r2SCAN+D3(BJ) run on Sc₆Si₂GeBr₆ (C2/m, No. 12) finished: formation energy = -1.60 eV/atom
DFT (r2SCAN) run on Sc₂Se₃ (P2₁/m, No. 11) finished: formation energy = -1.95 eV/atom
DFT-PBEsol run on Ge₂Sb₂SeTe₄ (Cm, No. 8) finished: formation energy = -0.09 eV/atom
hybrid DFT (HSE06) run on GeSi₂ (P2₁/m, No. 11) finished: formation energy = 0.02 eV/atom
MS-PBEl run on ZrW₂CrMo₂N₆ (P312, No. 149) finished: formation energy = -0.33 eV/atom
DFT-PBEsol run on CuIr₂Al₄ (P4/mmm, No. 123) finished: formation energy = -0.55 eV/atom
DFT (LDA) run on Fe₂Al (I4₁/amd, No. 141) (remark: doubtful: it includes the strain energy of another functional's geometry) finished: formation energy = -0.21 eV/atom
PET-MAD-S 1.6 (machine-learned potential) run on IrIn₃ (Pnma, No. 62) finished: formation energy = -0.26 eV/atom